Calculated properties

clean Ir(111) surface, band of the symmetric Mo-F stretch of F bonded to Mo (one mode per cell) at the reacting site after the step MoF6 → MoF5* + F*, cell area 1.0 nm² | rev-vdW-DF2 (remark: the product may have lower forms) | bond length averaged over the stretching bonds: 1.851 angstrom
otherwise H-covered Si(110), band of the Si-H stretch of SiH bonded to three Si (one mode per cell) at the reacting site after the step Ge2H6(g) → Ge2H5* + H* (at two bonded surface atoms (bare Si and bare Si)), 1.3 nm² cell | rev-vdW-DF2 (remark: the product may have lower forms) | bond length averaged over the stretching bonds: 1.509 angstrom
β-Si3N4(0001) with 6.0 NH2 and 6.0 NH per nm², band of the N-H stretch of hydrogen-bonded NH2 bonded to Hf and Si (one mode per cell) at the reacting site after the step N-H* + HfI4 → N-HfI3* + HI, 1.5 nm² cell | rev-vdW-DF2 (remark: the product may have lower forms) | bond length averaged over the stretching bonds: 1.046 angstrom
pristine m-HfO2(-111) surface, band of the antisymmetric Hf-O stretch of O bonded to four Hf (one mode per cell) at the reacting site after the step HfCl3* → HfCl2* + Cl* (earlier: HfCl4 dissociates at its bond to Cl), cell area 1.3 nm² | rev-vdW-DF2 (remark: the product may have lower forms) | bond length averaged over the stretching bonds: 2.115 angstrom